Simulation summary

When CaAg2Ge (P4/nmm) is calculated with DFT (r2SCAN), the shortest Ag–Ge bond length is 2.62 Å and the shortest Ca–Ge bond length is 3.07 Å.

When K3Co2H9 (P63/mmc) is calculated with DFT (r2SCAN), the shortest Co–H bond length is 1.50 Å and the shortest K–H bond length is 2.77 Å.

We ran DFT (r2SCAN) on Sr3RhO6 (C2/m) and found that its shortest Rh–O bond length is 1.93 Å and its shortest Sr–O bond length is 2.39 Å.

When Ta4CoP (P4/mcc) is calculated with DFT (r2SCAN), the closest Co–Co contact distance is 2.48 Å, the closest P–P contact distance is 2.48 Å and the shortest Ta–Co bond length is 2.56 Å.